First-principles data

Q: What does r2SCAN meta-GGA give for cesium permanganate in Pnma, No. 62?
A: The volumetric mass density is 3.64 g/cm^3, the energy above the convex hull of competing phases is -2 meV atom⁻¹ and the cohesive energy E$_c$ is 4.14 eV atom⁻¹.
In experiments on it, the density is 3.507 g/cm³.

Q: What does r2SCAN meta-GGA give for Li$_2$OsNbO$_6$ in R3, No. 146?
A: The volumetric mass density is 6.37 g/cm^3, the energy above the convex hull of competing phases is 27 meV atom⁻¹ and the cohesive energy E$_c$ is 5.60 eV atom⁻¹.

Task: estimate the DFT (PBE) result for plutonium hexaboride in Pm$\bar{3}$m, No. 221.
Answer: volumetric mass density 7.40 g/cm^3, energy above the convex hull of competing phases -3 meV atom⁻¹, cohesive energy E$_c$ 6.24 eV atom⁻¹ and DOS at E$_F$ 0.52 per eV per atom
Measurements on it find a density of 7.31 g/cm³ (X-ray).

Task: estimate the r2SCAN+U result for Cr$_2$TiO$_4$ in Fd$\bar{3}$m, No. 227.
Answer: volumetric mass density 4.64 g/cm^3 and energy above the convex hull of competing phases 139 meV atom⁻¹

Task: estimate the r2SCAN meta-GGA result for Na$_3$ZnO(PO$_4$) in P2$_1$/c, No. 14.
Answer: volumetric mass density 3.13 g/cm^3, energy above the convex hull of competing phases 46 meV atom⁻¹ and cohesive energy E$_c$ 4.41 eV atom⁻¹

Task: estimate the r2SCAN+rVV10 result for KBF4 in P-3m1.
Answer: volumetric mass density 2.22 g/cm^3, energy above the convex hull of competing phases 71 meV atom⁻¹ and cohesive energy E$_c$ 5.01 eV atom⁻¹
In the lab, KBF4 (orthorhombic, Pnma) shows a density of 2.498 g/cm³ (293 K).

Task: estimate the r2SCAN+rVV10 result for TlHgF$_3$ in Cmcm, No. 63 (no spin).
Answer: volumetric mass density 8.98 g/cm^3 and cohesive energy E$_c$ 2.90 eV atom⁻¹

Task: estimate the r2SCAN+rVV10 result for Tl$_2$MnTe$_2$ in Ibam, No. 72.
Answer: volumetric mass density 7.19 g/cm^3 and cohesive energy E$_c$ 3.06 eV atom⁻¹

Task: estimate the r2SCAN meta-GGA result for LuMnZrF9 in P3m1.
Answer: volumetric mass density 3.75 g/cm^3, energy above the convex hull of competing phases 56 meV atom⁻¹ and cohesive energy E$_c$ 5.58 eV atom⁻¹

Q: What does r2SCAN meta-GGA give for Rb$_2$RuBr$_6$ in I4/mmm, No. 139?
A: The volumetric mass density is 4.30 g/cm^3, the energy above the convex hull of competing phases is -56 meV atom⁻¹ and the cohesive energy E$_c$ is 2.93 eV atom⁻¹.

Q: What does r2SCAN meta-GGA give for ScMgPd in P$\bar{6}$2m, No. 189?
A: The volumetric mass density is 5.07 g/cm^3, the energy above the convex hull of competing phases is 10 meV atom⁻¹, the cohesive energy E$_c$ is 3.89 eV atom⁻¹ and the DOS at E$_F$ is 0.84 per eV per atom.

Q: What does DFT (PBE) give for CeB$_8$ in R$\bar{3}$m, No. 166?
A: The volumetric mass density is 5.10 g/cm^3, the energy above the convex hull of competing phases is 239 meV atom⁻¹, the cohesive energy E$_c$ is 6.20 eV atom⁻¹ and the DOS at E$_F$ is 0.23 per eV per atom.

Task: estimate the r2SCAN meta-GGA result for Zr$_5$AuSb$_3$ in P6$_3$/mcm, No. 193.
Answer: volumetric mass density 8.72 g/cm^3, cohesive energy E$_c$ 5.22 eV atom⁻¹ and DOS at E$_F$ 0.40 per eV per atom

Q: What does r2SCAN meta-GGA give for Ca$_3$MnN$_3$H in P6$_3$/m, No. 176?
A: The volumetric mass density is 3.26 g/cm^3, the energy above the convex hull of competing phases is 22 meV atom⁻¹ and the cohesive energy E$_c$ is 4.24 eV atom⁻¹.

Task: estimate the r2SCAN meta-GGA result for KZnSb5O12 in C2/m.
Answer: volumetric mass density 5.22 g/cm^3 and cohesive energy E$_c$ 4.11 eV atom⁻¹

Q: What does r2SCAN meta-GGA give for yttrium disulfide in P2$_1$/c, No. 14?
A: The volumetric mass density is 4.19 g/cm^3, the energy above the convex hull of competing phases is 17 meV atom⁻¹ and the cohesive energy E$_c$ is 5.33 eV atom⁻¹.
In experiments on YS2 (phase not stated), the density is 4.35 g/cm³ (x-ray).

Task: estimate the r2SCAN meta-GGA result for Mn7Rh3 in I41md.
Answer: volumetric mass density 8.23 g/cm^3, energy above the convex hull of competing phases 4 meV atom⁻¹, cohesive energy E$_c$ 4.25 eV atom⁻¹ and DOS at E$_F$ 0.35 per eV per atom

Q: What does r2SCAN+rVV10 give for potassium hexabromoosmate in I4/mmm, No. 139?
A: The volumetric mass density is 4.63 g/cm^3, the energy above the convex hull of competing phases is -33 meV atom⁻¹ and the cohesive energy E$_c$ is 3.19 eV atom⁻¹.

Task: estimate the r2SCAN meta-GGA result for CuFe2InSe4 in I-42m.
Answer: volumetric mass density 5.36 g/cm^3, energy above the convex hull of competing phases 55 meV atom⁻¹ and cohesive energy E$_c$ 3.65 eV atom⁻¹

Q: What does HSE06 hybrid DFT give for BaSrTc$_2$O$_6$ in P4/mmm, No. 123?
A: The volumetric mass density is 6.79 g/cm^3 and the energy above the convex hull of competing phases is 6 meV atom⁻¹.

Task: estimate the r2SCAN meta-GGA result for BaCdGe in P$\bar{6}$m2, No. 187.
Answer: volumetric mass density 5.79 g/cm^3, cohesive energy E$_c$ 2.89 eV atom⁻¹ and DOS at E$_F$ 0.26 per eV per atom

Task: estimate the r2SCAN+rVV10 result for Pb$_2$HgO$_2$Cl$_2$ in C2/m, No. 12.
Answer: volumetric mass density 7.92 g/cm^3, energy above the convex hull of competing phases -50 meV atom⁻¹ and cohesive energy E$_c$ 3.39 eV atom⁻¹

Task: estimate the r2SCAN+rVV10 result for lutetium oxychloride in Pmmn, No. 59.
Answer: volumetric mass density 6.12 g/cm^3, energy above the convex hull of competing phases 73 meV atom⁻¹ and cohesive energy E$_c$ 6.30 eV atom⁻¹

Task: estimate the r2SCAN+rVV10 result for CuNiS$_4$ in P2$_1$/c, No. 14.
Answer: volumetric mass density 4.49 g/cm^3, energy above the convex hull of competing phases 0 meV atom⁻¹, cohesive energy E$_c$ 3.89 eV atom⁻¹ and DOS at E$_F$ 0.29 per eV per atom

Q: What does r2SCAN+U give for CrVCl$_4$ in C2/c, No. 15?
A: The volumetric mass density is 2.92 g/cm^3 and the energy above the convex hull of competing phases is 7 meV atom⁻¹.

Q: What does DFT (PBE) give for tetragonal B2 Cu1 P1 S2 in I-4m2?
A: The volumetric mass density is 3.68 g/cm^3, the energy above the convex hull of competing phases is 81 meV atom⁻¹ and the cohesive energy E$_c$ is 4.56 eV atom⁻¹.

Q: What does r2SCAN meta-GGA give for magnesium indium sulfide in Imma, No. 74?
A: The volumetric mass density is 4.07 g/cm^3, the energy above the convex hull of competing phases is -7 meV atom⁻¹ and the cohesive energy E$_c$ is 3.66 eV atom⁻¹.
In experiments on MgIn2S4 (spinel, Fd-3m), the density is 4.132 g/cm³ (X-ray density).

Q: What does r2SCAN meta-GGA give for Li$_2$Sr$_4$Mg$_6$N$_7$ in P3m1, No. 156?
A: The volumetric mass density is 3.49 g/cm^3, the energy above the convex hull of competing phases is 48 meV atom⁻¹, the cohesive energy E$_c$ is 3.61 eV atom⁻¹ and the DOS at E$_F$ is 0.07 per eV per atom.

Task: estimate the r2SCAN+rVV10 result for YTeCl in P4/nmm.
Answer: volumetric mass density 5.54 g/cm^3, energy above the convex hull of competing phases 26 meV atom⁻¹ and cohesive energy E$_c$ 4.83 eV atom⁻¹

Task: estimate the DFT (PBE) result for Ca$_2$PdAg in Fm$\bar{3}$m, No. 225.
Answer: volumetric mass density 5.12 g/cm^3, energy above the convex hull of competing phases 12 meV atom⁻¹, cohesive energy E$_c$ 3.02 eV atom⁻¹ and DOS at E$_F$ 0.43 per eV per atom

Q: What does r2SCAN meta-GGA give for Pb$_2$AlOsO$_6$ in Fm$\bar{3}$m, No. 225?
A: The volumetric mass density is 10.24 g/cm^3, the energy above the convex hull of competing phases is 85 meV atom⁻¹ and the cohesive energy E$_c$ is 5.12 eV atom⁻¹.

Task: estimate the r2SCAN meta-GGA result for Sr$_5$Sn$_3$ in I4/mcm, No. 140.
Answer: volumetric mass density 4.33 g/cm^3, energy above the convex hull of competing phases 4 meV atom⁻¹, cohesive energy E$_c$ 3.10 eV atom⁻¹ and DOS at E$_F$ 0.17 per eV per atom